ωB97X-D3(BJ) gives gaseous ZrCl(OMe)2⁺ (singlet, cation of: chlorodimethoxozirconium) a zirconium–chlorine distance of 2.303 Å, a zirconium–oxygen distance (centre to ligand) of 1.849 Å, a Cl–Zr–O angle of 111 ° and a bond angle ∠(O–Zr–O) of 111 °.
rev-vdW-DF2 predicts that CH3NC adsorbed on Al-terminated RuAl(100) has a Bader charge on the adsorbate (net) of -2.40 e, an adsorption-induced work function shift Δφ for a surface area of 1.07 nm² per adsorbate of 0.19 eV and a highest harmonic vibrational frequency of the adsorbate of 2981 cm^-1.
HSE06 on r2SCAN geometries gives an O atom (bonded to 3 In and 1 Zn; 3.26 Å from the defect) at an O vacancy (charge 0; the missing O was bonded to 3 In and 1 Zn; nearest metals Zn at 1.7 Å, In at 2.1 Å, In at 2.1 Å, In at 2.6 Å and In at 3.5 Å) in In-Ga-Zn oxide (amorphous, 2:1:1 metal atomic ratio) (remark: such values missed their lab check; a learned potential made the glass) a ¹⁷O NMR quadrupolar coupling parameter C_Q of -3.51 MHz.
transition-state theory on r2SCAN+rVV10 predicts that the reaction AsH2* + H* → AsH* + H2(g) (elimination from an adsorbed fragment; the group's H leaves with the other site's H, and its As atom bonds to that site) at two neighbouring atoms of a step's edge (Si-AsH2 and Si-H) on Si(001)-(2×1) with SB steps lacking rebonded edge atoms and H passivation away from the reaction site (4.73 nm² surface cell) (remark: not checked against measurements) has a log10(k/s⁻¹) from the start of the reaction path at 400 °C of -0.7, a log10(k/s⁻¹) from the start of the reaction path at 600 °C of 2.7, a log10(k/s⁻¹) from the start of the reaction path at 800 °C of 4.8 and a log10(k/s⁻¹) from the start of the reaction path at 1000 °C of 6.3.
transition-state theory on r2SCAN+rVV10 predicts that the ligand transfer Cl* + CH3COOH → CH3COO* + HCl, which hands CH3COO to a top Hf atom (originally bonded to 4 O and 3 Cl) on chlorinated m-HfO<sub>2</sub>(-111), Cl areal density 9.2 × 10¹⁴ cm⁻² (1.31 nm² surface cell) (remark: this method missed its lab check on barriers; includes the strain of a crowded layer) has a log10 of the rate in s⁻¹ at which a free site reacts over the barrier with the gas at 1 Torr, 150 °C of -7.2, a log10 of the rate in s⁻¹ at which a free site reacts over the barrier with the gas at 1 Torr, 250 °C of -5.9, a log10 of the rate in s⁻¹ at which a free site reacts over the barrier with the gas at 1 Torr, 350 °C of -4.9, a log10 k (k in s⁻¹) at 150 °C, starting from the adsorbed state of -2.0, a log10 k (k in s⁻¹) at 250 °C, starting from the adsorbed state of 0.8 and a log10 k (k in s⁻¹) at 350 °C, starting from the adsorbed state of 2.6.
B2GP-PLYP-D3(BJ)//ωB97X-D3(BJ) predicts that the gas-phase dissociative electron attachment e⁻ + ZnMe2(NH3) → ZnMe(NH3)⁻ (as loosely held pieces) + CH3 (remark: not checked against measurements) has a thermochemical threshold at 0 K of 2.37 eV.
HSE06 (relaxed in HSE06) predicts that H interstitial defect in amorphous InGaZnO<sub>4</sub> (168-atom model no. 8, E<sub>F</sub> = E<sub>CBM</sub>, chemical potential from ½H<sub>2</sub>) (remark: a learned potential made the glass; not checked against measurements) has a defect formation energy at the lowest-energy site, q = +1 of -1.00 eV, a ΔE<sub>f</sub>(q = -1) at the lowest-energy site, with q = -1 limited to the hydride of 0.67 eV and a defect formation energy at the lowest-energy site (q = -1, OH beside two trapped electrons) of 0.23 eV.
r2SCAN+rVV10 predicts that (2,4-dimethylpentadienyl)(ethylcyclopentadienyl)ruthenium adsorbed on Ru(0001), with a full layer of H in fcc hollows (molecular adsorption, coverage 0.99 nm⁻²) has an E<sub>def</sub>,surf of 0.00 eV, a molecular deformation energy on adsorption of 0.03 eV, an interaction energy between the distorted adsorbate and distorted surface of -0.94 eV and a non-local dispersion part of the adsorption energy of -0.77 eV.
harmonic transition-state theory on RPBE//rev-vdW-DF2 gives the reaction H2O* → OH* + H* on Ir(111) precovered with 9.7 O per nm² (1.03 nm² cell) (remark: the layer rearranges into a higher form than its reference, and a lower one may exist; the search may have missed a lower arrangement of the layer) a log10 of the reverse rate constant in s⁻¹ at 300 °C, per site at unit coverages of 10.2 and a log10(reaction probability per collision from the gas) at 300 °C, site blocking by the layer ignored of -16.3.
r2SCAN meta-GGA gives an O atom (neighbours Ga at 1.91 Å (which has 4 O), Zn at 1.97 Å (5 O), Zn at 2.05 Å (4 O), Zn at 2.10 Å (4 O)) in In-Ga-Zn oxide (amorphous, 1:2:1 metal atomic ratio) (defect-free quenched configuration #2) (remark: not checked against measurements; a learned potential made the glass) an initial-state O 1s core-level binding energy shift relative to the O average in the defect-free film of 0.33 eV.
a collision-limit estimate on CCSD(T)//PBE0-D3(BJ) gives the gas-phase reaction Ge(OtBu)2 → Ge(OtBu) + OtBu (remark: not checked against measurements) a common logarithm of an upper bound on the high-pressure-limit rate constant in s⁻¹ at 200 °C of -23.3, a common logarithm of an upper bound on the high-pressure-limit rate constant in s⁻¹ at 300 °C of -15.7 and a common logarithm of an upper bound on the high-pressure-limit rate constant in s⁻¹ at 400 °C of -10.4.
ωB97X-D3(BJ) predicts that gaseous BaMe2⁺ (doublet, cation of: dimethylbarium) has a zero-point energy correction of 1.756 eV.
HSE06//r2SCAN+rVV10 gives the removal of one surface atom as H2O(g) on initially bare α-quartz SiO2(0001), closed by siloxane bridges, after adsorbing 1.4 HBr per nm² (1.44 nm² cell) (remark: not checked against measurements; a rebuilt layer, which a real surface needn't reach; an upper bound) an E<sub>removal</sub> (easiest site found, any ligands from the surface) of 5.17 eV.
DFT (PBEsol) gives calcium- and zirconium-codoped wurtzite AlN, with 8.33% and 8.33% of cation sites occupied, respectively ((0001)-oriented film at +3% biaxial strain, single Al<sub>40</sub>Ca<sub>4</sub>Zr<sub>4</sub>N<sub>48</sub> special quasirandom structure, monodomain) (remark: the same calculation in r2SCAN+rVV10 missed its lab check) an effective d<sub>33</sub> of a film clamped by its substrate, along the film normal of 14.12 pm/V.
r2SCAN+rVV10 gives charge-compensated Y-doped tetragonal Hf<sub>0.5</sub>Zr<sub>0.5</sub>O<sub>2</sub> (P42/nmc) with Y on 6.25% of cation sites and vacancies on 1.56% of O sites (in-plane cell vectors of the polar phase's (111) plane scaled by 0% biaxial strain, own orientation of lowest energy, one special quasi-random Hf<sub>15</sub>Zr<sub>15</sub>Y<sub>2</sub>O<sub>63</sub> cell) (remark: this method missed its lab check) a mean static dielectric constant at fixed strain of 44.8, a static κ normal to the film at fixed strain, fourfold axis about 55° off the film normal of 44.9, a minimum principal value of the static relative permittivity tensor at fixed strain of 20.3, an ε<sub>2</sub>^S (static, ε<sub>1</sub>^S ≤ ε<sub>2</sub>^S ≤ ε<sub>3</sub>^S, principal values) of 52.1 and a maximum principal value of the clamped static dielectric tensor (constant strain) of 62.0.
a collision-limit estimate on r2SCAN-D4//PBE0-D3(BJ) predicts that the gas-phase reaction [ZnI2]2 → 2 ZnI2 (remark: not checked against measurements) has a common logarithm of an upper bound on the high-pressure-limit rate constant in s⁻¹ at 200 °C of 7.7, a common logarithm of an upper bound on the high-pressure-limit rate constant in s⁻¹ at 300 °C of 9.3 and a common logarithm of an upper bound on the high-pressure-limit rate constant in s⁻¹ at 400 °C of 10.4.
HSE06 on r2SCAN geometries predicts that the (111) intrinsic stacking fault in cubic InAs (F-43m) (remark: the cell has little or no gap) has an electron potential-energy step across the fault, towards the cation face of 0.027 eV.
r2SCAN on HSE06 geometries predicts that a vacant zirconium site (VZr) in tetragonal ZrSiO<sub>4</sub> (I4<sub>1</sub>/amd) (charge -3, spin 1/2, about Cs symmetry, nucleus: Zr with 8 O at 2.10 to 2.31 Å, 4.22 Å from the atom with the most spin) (remark: this charge is never the stable one; the state is in doubt) has a quadrupole interaction constant eQV_zz/h for zirconium-91 of -27.1 MHz and a spin density integrated over the atom's Voronoi cell of 0.000 electrons.
harmonic transition-state theory on r2SCAN+rVV10//rev-vdW-DF2 gives the reaction Mo(N(CH3)2)* + H* → Mo* + HN(CH3)2* on Mo(321) (remark: the same calculation in rev-vdW-DF2 missed its lab check on barriers; the saddle is only one stage's, and another may be higher; the barrier may be too low, as DFT didn't follow the whole path; DFT didn't follow the whole path) a log10(k<sub>f</sub>/s⁻¹) at 200 °C, per site at unit coverages of -5.9, a log10(k<sub>f</sub>/s⁻¹) at 300 °C, per site at unit coverages of -2.6, a log10(k<sub>f</sub>/s⁻¹) at 400 °C, per site at unit coverages of -0.3 and a log10 of the reverse rate constant in s⁻¹ at 300 °C, per site at unit coverages of 7.0.
scalar-relativistic r2SCAN gives a free pair of neutral zinc and tin atoms (lowest-energy electronic solution found, classical scattering integral over the repulsive part of the pair potential, Sn impact on Zn at rest, energy as E<sub>lab</sub>) (remark: not checked against measurements) a nuclear stopping cross-section ε<sub>n</sub> at an incident energy of 282 eV of 571 eV Å², a nuclear stopping cross-section ε<sub>n</sub> at an incident energy of 845 eV of 1110 eV Å², a nuclear stopping cross-section ε<sub>n</sub> at an incident energy of 2816 eV of 2010 eV Å² and a nuclear stopping cross-section ε<sub>n</sub> at an incident energy of 8447 eV of 3190 eV Å².
r2SCAN+rVV10 predicts that initially bare Cu(110), after adsorbing 5.6 O per nm² (0.72 nm² cell) (remark: a rebuilt layer, which a real surface needn't reach; this method missed its lab check on level shifts) has an electronic work function of 4.75 eV and a Φ(modified) − Φ(unmodified) of 0.20 eV.
r2SCAN-D4//ωB97X-D3(BJ) predicts that dissociative electron attachment to gas-phase SbO producing Sb⁻ and O (remark: not checked against measurements) has a thermochemical threshold at 0 K of 3.17 eV.
scalar-relativistic Hartree-Fock gives a free pair of neutral nickel and cesium atoms (lowest state found, referenced to the free atoms) (remark: not checked against measurements) a pair potential V(r) at r = 0.3 Å of 9321.0 eV, a pair potential V(r) at r = 0.35 Å of 6266.4 eV, a pair potential V(r) at r = 0.4 Å of 4405.8 eV, a pair potential V(r) at r = 0.45 Å of 3117.6 eV, a pair potential V(r) at r = 0.5 Å of 2224.2 eV and a pair potential V(r) at r = 0.6 Å of 1217.2 eV.
r2SCAN+rVV10 gives HCOOH adsorbed on bare NiAl(110) (coverage 1.08 per nm², intact) (remark: this method missed its lab check) an E<sub>slab</sub>+ads − E<sub>slab</sub> − E<sub>ads</sub>,free of -0.91 eV.